First-principles data

Within DD-PBE0 on HSE06 geometries, a substitutional vanadium impurity at the Si site in α-quartz silica (charge -1, spin 1, about C2 symmetry, nucleus: O with 1 Si at 1.58 Å and 1 V at 1.86 Å, 1.86 Å from the atom with the most spin, mean of 4 alike) is found to have an isotropic hyperfine parameter a for ¹⁷O of 3.63 MHz, an A_dip(¹⁷O) (A∥ = A_iso + 2A_dip) of 1.20 MHz, a ¹⁷O NQCC of -3.24 MHz and a Voronoi spin population of the atom of 0.037 electrons.

A vacancy of Al next to a vacancy of O in theta-Al2O3 (space group C2/m) (charge +1, spin 1, on the Al site with 4 O at a mean 1.77 Å and the O site with 3 Al at a mean 1.83 Å, about C1 symmetry, nucleus: O with 2 Al at 1.89 to 1.90 Å, with the most spin) was studied in r²SCAN on HSE06 geometries (remark: in a test radical the isotropic part was over 25% off the all-electron value), where its isotropic hyperfine parameter a for ¹⁷O equals -50.6 MHz and its A_dip(¹⁷O) (A∥ = A_iso + 2A_dip) equals -64.7 MHz.

Within r²SCAN on HSE06 geometries, Ni on Hf's site in monoclinic HfO2 (space group P21/c) (charge +2, spin 1, about C1 symmetry, nucleus: O with 3 Hf at 2.14 to 2.20 Å, 2.58 Å from the atom with the most spin) (remark: a lower, rearranged state exists; in a test radical the isotropic part was over 25% off the all-electron value) is found to have an isotropic hyperfine parameter a for ¹⁷O of -44.2 MHz and an A_dip(¹⁷O) (A∥ = A_iso + 2A_dip) of -53.9 MHz.

A vacancy of In next to interstitial H in InGaZnO4 (space group P2/m) (Ga and Zn ordered in rows, charge -1, spin 1/2, on the In site with 6 O at a mean 2.19 Å, about Cs symmetry, nucleus: O with 1 Zn at 2.02 Å and 2 In at 2.22 to 2.23 Å, with the most spin) was studied in r²SCAN on HSE06 geometries (remark: in a test radical the isotropic part was over 25% off the all-electron value), where its isotropic hyperfine parameter a for ¹⁷O equals -92.6 MHz and its A_dip(¹⁷O) (A∥ = A_iso + 2A_dip) equals -116 MHz.